PBEsol+SOC run on rock-salt PuSb, (001) facet, 12.3 Å film finished: average DOS within approximately ±0.2 eV of the Fermi level = 3.644 states/eV per atom, largest local spin magnetic moment μ_spin = 4.702 Bohr magnetons, largest single-atom μ_orb (magnitude) = 3.040 Bohr magnetons
DFT-r2SCAN run on Ga₂Se₂Te (I4₁md, tetragonal), Ag_Ga center, 1 in 12 finished: energy of substitution = 2.62 eV